DFT results

Within PBEsol ΔSCF on r2SCAN+rVV10 geometries, a Hf atom (bonded to 4 Cl, and to 2 F of the surface) of intact adsorbed HfCl4 on amorphous HfO₂ with 6.7 F atoms/nm² (surface coverage 0.84 nm⁻²) (remark: not checked against measurements; one small patch, and a learned potential made the glass; the surface is metastable, as it has a lower form; a bond of the surface opens; less sure for a transition metal in a compound) is found to have a core-level Hf 4f7/2 binding-energy shift (relative to Hf bonded to 4 Cl in gaseous HfCl4) of -1.47 eV.